Crystal & Case & Theory & Remark & Peak cross-section of the O K-edge absorption (1st of 3 peaks) [Mb] & Peak cross-section of the O K-edge absorption (2nd of 3 peaks) [Mb] & Peak cross-section of the O K-edge absorption (3rd of 3 peaks) [Mb] \\
\hline
amorphous InGaZnO4 & O atom (neighbours Ga at 1.82 Å (which has 4 O), Zn at 1.91 Å (4 O), In at 2.27 Å (6 O); 1.47 Å from the defect) at an O vacancy (charge +2; the missing O was bonded to 1 In and 2 Ga; nearest metals Ga at 1.9 Å, Ga at 2.2 Å, In at 2.3 Å, Zn at 2.8 Å and Zn at 2.9 Å), 1 eV broadening, energy scale calibrated to ZnO's measured peak & r2SCAN with half a core hole & not checked against measurements; a learned potential made the glass & 1.06 & 1.09 & 0.66 \\